Within hybrid DFT (HSE06), Se_O in IGZO [P2/m, monoclinic] (Ga and Zn ordered in rows, charge +1, spin 1/2, on the O site with 2 Ga and 2 Zn at a mean 2.03 Å, about Cs symmetry, nucleus: Se with 2 Ga at 2.33 Å and 2 Zn at 2.35 to 2.51 Å, part of the defect and with the most spin) (remark: this charge is never the stable one; the isotropic part lacks core polarization; in a test radical the isotropic part was over 25% off the all-electron value) is found to have a selenium-77 isotropic hfcc of 79.5 MHz and a ⁷⁷Se dipolar hyperfine constant T (A∥ = A_iso + 2T) of 334 MHz.
Within DD-PBE0 on HSE06 geometries, Se_O in zincite (zinc oxide) (charge +1, spin 1/2, about C1 symmetry, nucleus: Se with 4 Zn at 2.38 to 2.49 Å, part of the defect and with the most spin) (remark: the isotropic part lacks core polarization) is found to have a selenium-77 isotropic hfcc of -71.8 MHz and a ⁷⁷Se dipolar hyperfine constant T (A∥ = A_iso + 2T) of 296 MHz.